Computed values

[rev-vdW-DF2] Rh* on Rh(211) in the presence of 15.0 preadsorbed O* per nm², A = 1.07 nm² (remark: the surface itself rearranges; the layer rearranges into a higher form than its reference, and a lower one may exist; the search may have missed a lower arrangement of the layer): nearest-neighbour distance from adsorbate Rh to surface Rh = 2.51 Å